Simulation summary

crystal; space group; case; method; remark; result
gas-phase ion-pair dissociation e⁻ + WH2Cl3 → WHCl3⁺ + H⁻ + e⁻; -; -; B2GP-PLYP-D3(BJ)//ωB97X-D3(BJ); "not checked against measurements; a structure keeps a stray imaginary mode"; thermochemical onset at 0 K 9.76 eV
a-Si3N4 with 4.3 NH2/nm² and 4.3 NH/nm²; -; "Mo(CO)6 adsorbed on a full inhibitor layer of hexafluoroacetylacetone (enol) (bound by Hhfac + NH2* → C5HO2F6* + NH3; 1.7 per nm²), 1.16 nm² of surface per supercell"; transition-state theory on optB88-vdW//r2SCAN+rVV10; "not checked against measurements; one patch of a glass that a learned potential made; the slab has a lower form; with estimated vibrations"; "activation energy of non-dissociative desorption at 250 °C (Arrhenius) 0.53 eV; 150 °C rate constant for desorption as the intact molecule, as log10(k/s⁻¹) 10.0; 250 °C rate constant for desorption as the intact molecule, as log10(k/s⁻¹) 11.3; 350 °C rate constant for desorption as the intact molecule, as log10(k/s⁻¹) 12.1"
glassy InGaZnO4; -; "Zn atom (bonded to 4 O; 3.51 Å from the defect) at an O vacancy holding two H (charge 0; as two H on metals; the missing O was bonded to 2 Ga and 1 Zn; nearest metals Ga at 1.9 Å, Zn at 2.1 Å, Ga at 2.5 Å, Ga at 3.1 Å and Zn at 3.4 Å)"; DFT-r2SCAN; "not checked against measurements; a learned potential made the glass; with the core hole its sign may differ"; "Zn 1s binding energy shift in the initial-state approximation, relative to the Zn mean in the pristine film 0.06 eV; initial-state Zn 1s core-level shift (CLS) from the same atom's binding energy in the pristine structure 0.05 eV"
gas-phase reaction HCl + Si(NH2)(OSiH3)3 → NH3 + SiCl(OSiH3)3; -; "second reactant: a molecular model of an amino group on oxide; surface modeled: silicon oxynitride"; PW6B95-D3(BJ)//ωB97X-D3(BJ); not checked against measurements; enthalpy barrier at 298 K with respect to the free reactants on the singlet potential energy surface -1.7 kJ mol⁻¹
the gas-phase dissociative electron attachment e⁻ + Al(nBu)Cl2 → Al(nBu)Cl + Cl⁻; -; -; PBE0-D3(BJ)//ωB97X-D3(BJ); not checked against measurements; thermochemical onset at 0 K 1.48 eV
monoclinic HfO2; P21/c; rhenium incorporated on the hafnium sublattice, total magnetic moment 2 μB for q = -1 and 3 μB for q = -2; DFT-HSE06; "a lower electronic state was found; one charge is never the lowest (negative U); the spin is unsure; from an extrapolated curve; such values missed their lab check"; Franck–Condon shift dFC in charge state -2, from the geometry of charge state -1 3.03 eV
clean NiAl(110) surface; -; "reaction HfCl4 → HfCl3* + Cl* at a full inhibitor layer of aniline (bound by aniline → C6H6N* + ½ H2; 4.3 per nm²), at a gas pressure of 10 Pa, in a 0.92 nm² simulation cell"; transition-state theory on rev-vdW-DF2//r2SCAN+rVV10; "not checked against measurements; the inhibitors move aside, over an unknown barrier; the product can fall back, so it assumes a further step that takes 1 s; the top may be a constrained point on the way into the layer; with estimated vibrations"; "log10 of the net turnover frequency in s⁻¹ at 150 °C, neglecting competing reactions -19.0; log10 of the net turnover frequency in s⁻¹ at 250 °C, neglecting competing reactions -17.7; log10 of the net turnover frequency in s⁻¹ at 350 °C, neglecting competing reactions -16.9"
Cu_3 on clean AlN(10-10); -; not reacted with the substrate; r2SCAN+rVV10; "this method missed its lab check; the heaped form may be barely stable, or a saddle"; energy of the heaped or upright form less the flat-lying form 1.12 eV
bare W(110) slab; -; "reaction Hf(NMe2)4 → C8H23HfN4* + H* (by C-H scission; Hf(NMe2)4 = tetrakis(dimethylamido)hafnium) at a full inhibitor layer of 1,3-diisopropylimidazol-2-ylidene (bound by IiPr → C9H15N2* + ½ H2; 1.3 per nm²), less one molecule per cell,, 1.48 nm² of surface per supercell"; r2SCAN+rVV10; "not checked against measurements; an unconfirmed saddle"; "TS energy relative to separated reactants -2.54 eV; activation barrier from the adsorbed state 0.35 eV; inhibitor-induced shift in transition-state energy (inhibited minus uninhibited surface, each at its best site) 1.08 eV"
free-standing (111) slab of polar orthorhombic (Pca21) Hf0.5Zr0.5O2 with 5 cation layers; -; polar axis c, Hf and Zr in alternate planes, at -1.5% biaxial strain, with 1 × (OH⁻ added on the positive face and H⁺ added on the negative face) per 44 Å² cell; r2SCAN+rVV10; not checked against measurements; "average bond length d_avg of O coordinated to 2 metal atoms at the surface with positive polarization charge 2.03 angstrom; mean Bader charge qB of μ_2-O at the surface on the positive side of the polarization -1.29 e; average bond length d_avg of O coordinated to 3 metal atoms at the surface with positive polarization charge 2.15 angstrom; mean Bader charge qB of μ_3-O at the surface on the positive side of the polarization -1.32 e; average bond length d_avg of O coordinated to 4 metal atoms at the surface with positive polarization charge 2.17 angstrom; mean Bader charge qB of μ_4-O at the surface on the positive side of the polarization -1.34 e"
gas-phase reaction Al(iPr-amd)Cl2 → AlHCl2 + CH3CH(CH3)NC(CH3)NC(CH3)CH3; -; iPr-amd: N,N'-diisopropylacetamidinate; CCSD(T)//PBE0-D3(BJ); not checked against measurements; ΔrH(298 K) 309.0 kJ mol⁻¹
fully passivated Ge(100)-2×1 with one OH on each dimer atom along one side of the row and one H on each along the other; -; band of the O-H stretch of OH bonded to Ge (one mode per cell) at the reacting site after the step O-H* + Hf(NEtMe)4 → O-Hf(NEtMe)3* + HNEtMe, computational cell 1.3 nm² in area; DFT-PBEsol; the product may have lower forms; mean length of the bonds involved in the stretch 0.979 angstrom
ScRu6P4; P-6m2; after r2SCAN structural relaxation; r2SCAN + spin-orbit coupling; -; "(ρ₀λ)_a, constant mean free path 45.9 ×10⁻¹⁶ Ω m²; (ρ₀λ)_c, constant mean free path 9.70 ×10⁻¹⁶ Ω m²; ρ0λ from the directionally averaged conductivity in the constant-mean-free-path approximation 20.5 ×10⁻¹⁶ Ω m²"
H-terminated Si0.5Ge0.5(100)-(2×1) (one H per dimer atom); -; band of the Ge-H stretch of GeH bonded to Ge and two Si (one mode per cell) at the reacting site before the step Si-H* + MoO2Cl2 → Si-MoO2Cl* + HCl, computational cell 1.2 nm² in area; DFT-PBEsol; one random arrangement of the alloy; mean length of the bonds involved in the stretch 1.548 angstrom
MoO2Cl2* + Si* -> MoO2Cl* + SiCl* on Mo (111); -; -; RPBE//rev-vdW-DF2; this method puts whole depositions too far uphill; ΔE of reaction with adsorbates at infinite separation 0.33 eV
glassy Ga2O3; -; "O atom (bonded to 3 Ga; 2.42 Å from the defect) at an O vacancy holding one H (charge -1; as H on metal; the missing O was bonded to 3 Ga; nearest metals Ga at 1.7 Å, Ga at 1.8 Å, Ga at 2.5 Å, Ga at 3.0 Å and Ga at 3.7 Å)"; DFT-r2SCAN; "such values missed their lab check; a learned potential made the glass; metals trap two of the electrons, and in HSE06 such forms are almost never as stable as charge +1"; "C_Q (e²qQ/h) of ¹⁷O 6.07 MHz; ηQ 0.67"
reaction Ni(CO)2(PH3)(g) + e⁻ → Ni(CO)(PH3)(g) + CO⁺(g) + 2e⁻; -; -; ωB97M-V//ωB97X-D3(BJ); not checked against measurements; thermochemical onset at 0 K 15.57 eV
Si; -; substitutional platinum, charge 0, atom: Si with 1 Pt at 2.34 Å and 3 Si at 2.34 to 2.39 Å, 2.3 Å from the defect; HSE06 ΔSCF on r2SCAN geometries; "such values missed their lab check; the ground state's spin is unsure; one k-point can split like atoms by about 0.3 eV; the frozen core may make Si's shifts 10 to 20% too large"; Si 2p core-level shift relative to the perfect crystal 0.21 eV
gas-phase dissociative ionization e⁻ + GeMe(OMe)2 → Ge(OMe)2 + CH3⁺ + 2 e⁻; -; -; B2GP-PLYP-D3(BJ)//ωB97X-D3(BJ); not checked against measurements; thermochemical onset at 0 K 10.70 eV
amorphous WO3 with 4.1 OH per nm² (a model of tungsten's native oxide); -; "reaction O-H* + Ru(EtCp)2 → O-Ru(EtCp)* + EtCpH (Ru(EtCp)2 = bis(ethylcyclopentadienyl)ruthenium) at a full inhibitor layer of acetic acid (bound by AcOH + OH* → C2H3O2* + H2O; 3.4 per nm²), 1.46 nm² cell, gas at 10 Pa"; transition-state theory on HSE06-D3(BJ)//r2SCAN+rVV10; "not checked against measurements; from a constrained structure, not a true saddle; its electronic state is in doubt; one patch of a glass that a learned potential made; with estimated vibrations"; "activation energy of the reaction from the adsorbed state, from the local Arrhenius slope at 250 °C 3.50 eV; log10 of the rate constant from the adsorbed state in s⁻¹ at 250 °C -20.5; log10 of the reaction probability at 250 °C -30.9"
Ni3Si; Pm-3m; interstitial carbon (C_i) diffusion; DFT-r2SCAN; not checked against measurements; "Em (3D diffusion, without ZPE) 2.13 eV; ZPE-corrected migration barrier for 3D diffusion 2.07 eV"
the reaction Cu(cyclo[CH2CH2CHCHCH2CHCHCH])(hfac)* → Cu(hfac)* + cyclo[CH2CH2CHCHCH2CHCHCH]* on Al-terminated θ-CuAl2(001); -; hfac: hexafluoroacetylacetonate; harmonic transition-state theory on RPBE//rev-vdW-DF2; "the saddle has no imaginary mode on a rigid slab; further bonds break past the saddle"; log10 kb (s⁻¹ per site, unit coverages) at 300 °C -1.6
Hf0.5Zr0.5O2 (polar orthorhombic, No. 29) doped with Lu and Ta on 6.25% and 6.25% of the cation sites respectively; -; σ = 0, Hf14Zr14Lu2Ta2O64 SQS (one configuration), monodomain, direction 1 = longest axis, direction 3 = +P defined from the fluorite structure; DFT-PBEsol; not checked against measurements; "33 component of the piezoelectric stress tensor e -1.41 C/m2; 31 component of the piezoelectric stress tensor e -1.61 C/m2; 32 component of the piezoelectric stress tensor e -1.53 C/m2; 15 component of the piezoelectric stress tensor e -0.24 C/m2; 24 component of the piezoelectric stress tensor e 0.74 C/m2"
WSi2; I4/mmm; C11b structure, uniaxial strain perpendicular to (110), in-plane lattice parameters fixed; RPBE; "not checked against measurements; in r2SCAN an instability sets in before the peak"; "theoretical strength σth without Poisson contraction (uniaxial strain, first Cauchy stress peak) 38.8 GPa; nominal tensile strain at the stress maximum 21 %"